Mo(110), with half a layer of O in threefold hollows (2×1), surface Mo atom (bonded to O and 9 Mo, and to N and F of the adsorbate; 1.0 Å below the adsorbate-free surface's top heavy atom) beside reacted NF3 (split into N (on Mo) and 3 × F (on Mo)), coverage 0.89 per nm² by PBEsol ΔSCF on r2SCAN+rVV10 geometries (remark: its lab check passed, but had no case like this; other products may be lower) → Mo 3d5/2 XPS peak position on a Fermi-referenced binding-energy scale calibrated with one measured line 228.38 eV, Mo 3d5/2 binding energy shift relative to the substrate peak 0.48 eV